DFT results

formula  space group  theory  result
rhombohedral F₆ReV  No. 148  r²SCAN+U  mass per unit volume 5.32 g cm⁻³
rhombohedral Al₄CeGe₂Pt  No. 166  DFT (r2SCAN)  mass per unit volume 6.04 g cm⁻³; E_hull (compound itself excluded from the hull) -70 meV per atom; crystal binding energy relative to isolated atoms 4.72 eV per atom; total density of states (TDOS) at E_F 0.25 per eV per atom
cubic BeOs  No. 221  DFT-PBE  mass per unit volume 15.05 g cm⁻³; E_hull (compound itself excluded from the hull) 176 meV per atom; crystal binding energy relative to isolated atoms 6.09 eV per atom; total density of states (TDOS) at E_F 0.76 per eV per atom
orthorhombic N₃NaSi₂  No. 36  DFT (r2SCAN)  mass per unit volume 3.18 g cm⁻³; E_hull (compound itself excluded from the hull) -132 meV per atom; crystal binding energy relative to isolated atoms 5.35 eV per atom
tetragonal La₂O₃Se₂V₂  No. 139  DFT (r2SCAN)  mass per unit volume 6.29 g cm⁻³; E_hull (compound itself excluded from the hull) -4 meV per atom; crystal binding energy relative to isolated atoms 6.05 eV per atom
hexagonal RbSbZn  No. 194  DFT (r2SCAN)  mass per unit volume 4.48 g cm⁻³; E_hull (compound itself excluded from the hull) -113 meV per atom; crystal binding energy relative to isolated atoms 2.10 eV per atom
triclinic CoO₆SbSr₂  No. 2  DFT (r2SCAN)  mass per unit volume 5.89 g cm⁻³; E_hull (compound itself excluded from the hull) 45 meV per atom; crystal binding energy relative to isolated atoms 5.00 eV per atom
Sr2CrSbO6  Fm-3m  DFT-PBE  mass per unit volume 5.86 g cm⁻³; E_hull (compound itself excluded from the hull) 76 meV per atom; crystal binding energy relative to isolated atoms 5.08 eV per atom